First-principles data

Pd2BiSb (Pbcm) / DFT-r2SCAN / Sb 5s electron count per atom (filled states): 1.7 / occupied Sb 5s band center relative to the Fermi level: -9.67 eV / Sb 5p electron count per atom (filled states): 3.2 / occupied Sb 5p band center relative to the Fermi level: -3.64 eV
Ni2NbBO6 (Pnma) / r2SCAN+U / Ni 3d electron count per atom (filled states): 8.2 / occupied Ni 3d band centre relative to the VBM: -2.42 eV / Nb 4d electron count per atom (filled states): 2.5 / occupied Nb 4d band centre relative to the VBM: -4.04 eV / B 2p electron count per atom (filled states): 0.9 / occupied B 2p band centre relative to the VBM: -5.58 eV
Hf3PSe3 (I4132) / DFT-r2SCAN / Hf 5d electron count per atom (filled states): 3.0 / P 3p electron count per atom (filled states): 3.7 / occupied P 3p band centre relative to the VBM: -4.93 eV / Se 4p electron count per atom (filled states): 4.5 / occupied Se 4p band centre relative to the VBM: -3.95 eV
Ca4LaPd5 (P4/mmm) / DFT-r2SCAN / La 5d electron count per atom (filled states): 2.2 / occupied La 5d band center relative to the Fermi level: -2.47 eV / La 4f electron count per atom (filled states): 0.2 / occupied La 4f band center relative to the Fermi level: -2.38 eV / Pd 4d electron count per atom (filled states): 9.6 / occupied Pd 4d band center relative to the Fermi level: -2.83 eV
K2BaNpTe4 (P2/m) / r2SCAN+rVV10 / K 3p electron count per atom (filled states): 6.0 / occupied K 3p band centre relative to the VBM: -13.66 eV / Ba 5p electron count per atom (filled states): 6.0 / occupied Ba 5p band centre relative to the VBM: -12.59 eV / Np 6d electron count per atom (filled states): 2.3 / Np 5f electron count per atom (filled states): 4.0
Zn4GaSn (F-43m) / DFT-r2SCAN / Zn 3d electron count per atom (filled states): 10 / occupied Zn 3d band center relative to the Fermi level: -8.01 eV / Ga 4s electron count per atom (filled states): 1.7 / occupied Ga 4s band center relative to the Fermi level: -5.36 eV / Ga 4p electron count per atom (filled states): 2.5 / occupied Ga 4p band center relative to the Fermi level: -3.94 eV
Nb2Rh4Zn3 (C2/m) / DFT-r2SCAN / Nb 4d electron count per atom (filled states): 4.3 / occupied Nb 4d band center relative to the Fermi level: -3.03 eV / Rh 4d electron count per atom (filled states): 8.4 / occupied Rh 4d band center relative to the Fermi level: -2.90 eV / Zn 3d electron count per atom (filled states): 9.9 / occupied Zn 3d band center relative to the Fermi level: -7.43 eV
MnRuP (Amm2) / DFT-r2SCAN / Mn 3d electron count per atom (filled states): 5.8 / occupied Mn 3d band center relative to the Fermi level: -2.77 eV / Ru 4d electron count per atom (filled states): 7.3 / occupied Ru 4d band center relative to the Fermi level: -2.87 eV / P 3p electron count per atom (filled states): 3.6 / occupied P 3p band center relative to the Fermi level: -5.63 eV
MnCu5Ge2 (P4/mmm) / DFT-r2SCAN / Mn 3d electron count per atom (filled states): 5.7 / occupied Mn 3d band center relative to the Fermi level: -3.11 eV / Cu 3d electron count per atom (filled states): 9.7 / occupied Cu 3d band center relative to the Fermi level: -3.47 eV / Ge 4s electron count per atom (filled states): 1.6 / occupied Ge 4s band center relative to the Fermi level: -9.27 eV
La2Co2Cu (Immm) / DFT-r2SCAN / Cu 3d electron count per atom (filled states): 9.7 / occupied Cu 3d band center relative to the Fermi level: -3.37 eV
Ca6In2ON (Fm-3m) / DFT-r2SCAN / N 2p electron count per atom (filled states): 4.9 / occupied N 2p band center relative to the Fermi level: -1.96 eV
Sr2CeThN4 (P2/m) / DFT-r2SCAN / Th 5f electron count per atom (filled states): 0.7 / occupied Th 5f band centre relative to the VBM: -1.12 eV / N 2p electron count per atom (filled states): 4.2 / occupied N 2p band centre relative to the VBM: -1.33 eV
CaCo2GeN (Cmcm) / DFT-r2SCAN / N 2p electron count per atom (filled states): 4.3 / occupied N 2p band center relative to the Fermi level: -4.80 eV
La2Rh4AuAs3 (P-4m2) / DFT-r2SCAN / Au 5d electron count per atom (filled states): 9.6 / occupied Au 5d band center relative to the Fermi level: -4.88 eV / As 4s electron count per atom (filled states): 1.5 / occupied As 4s band center relative to the Fermi level: -11.98 eV / As 4p electron count per atom (filled states): 3.5 / occupied As 4p band center relative to the Fermi level: -4.32 eV
W2NiIr9 (P4/mmm) / DFT-r2SCAN / W 5d electron count per atom (filled states): 4.8 / occupied W 5d band center relative to the Fermi level: -4.09 eV / Ni 3d electron count per atom (filled states): 8.7 / occupied Ni 3d band center relative to the Fermi level: -2.04 eV / Ir 5d electron count per atom (filled states): 7.9 / occupied Ir 5d band center relative to the Fermi level: -3.80 eV
Sc4C2PS (P-6m2) / DFT-r2SCAN / Sc 3d electron count per atom (filled states): 1.7 / C 2p electron count per atom (filled states): 3.5 / occupied C 2p band center relative to the Fermi level: -1.27 eV / P 3p electron count per atom (filled states): 3.8 / occupied P 3p band center relative to the Fermi level: -2.23 eV / S 3p electron count per atom (filled states): 4.8